First-principles data

r2SCAN+rVV10 with HSE06 band edges predicts that Si(111) deposited on SrIn$_2$O$_4$(001), lattice match 2 has a hole barrier from Si into SrIn$_2$O$_4$ of 3.04 eV and an electron barrier from SrIn$_2$O$_4$ into Si of 0.669 eV.
r2SCAN+rVV10 with HSE06 band edges predicts that CaMnO$_3$(010) deposited on GeAsSe(001) has a hole barrier from CaMnO$_3$ into GeAsSe of -0.820 eV and an electron barrier from GeAsSe into CaMnO$_3$ of -1.19 eV.
r2SCAN+rVV10 with HSE06 band edges predicts that P4/nmm BiOCl(001) on P42/mnm SnO2(100) has a hole barrier from BiOCl into SnO$_2$ of 0.787 eV and an electron barrier from SnO$_2$ into BiOCl of 1.30 eV.
r2SCAN+rVV10 with HSE06 band edges predicts that monoclinic Al$_2$O$_3$(100) deposited on Pb$_2$ZrTiO$_6$(110) [perovskite (100)] has a hole barrier from Al$_2$O$_3$ into Pb$_2$ZrTiO$_6$ of -0.760 eV.
r2SCAN+rVV10 with HSE06 band edges predicts that Na$_2$S$_5$(110) deposited on Na$_2$O(110) has a hole barrier from Na$_2$S$_5$ into Na$_2$O of 0.237 eV and an electron barrier from Na$_2$O into Na$_2$S$_5$ of -0.575 eV.
r2SCAN+rVV10 with HSE06 band edges gives Mg$_3$P$_2$O$_8$(011) deposited on tetragonal HfO$_2$(100) a hole barrier from Mg$_3$P$_2$O$_8$ into HfO$_2$ of -0.476 eV and an electron barrier from HfO$_2$ into Mg$_3$P$_2$O$_8$ of 0.464 eV.
r2SCAN+rVV10 with HSE06 band edges gives the LiCoO₂ (101̄4)/InP (110) heterojunction a hole barrier from LiCoO$_2$ into InP of -0.977 eV and an electron barrier from InP into LiCoO$_2$ of 1.89 eV.
r2SCAN+rVV10 with HSE06 band edges predicts that Hg$_2$GeSe$_4$(001) deposited on CdGeAs$_2$(100) has a hole barrier from Hg$_2$GeSe$_4$ into CdGeAs$_2$ of -1.42 eV and an electron barrier from CdGeAs$_2$ into Hg$_2$GeSe$_4$ of -0.756 eV.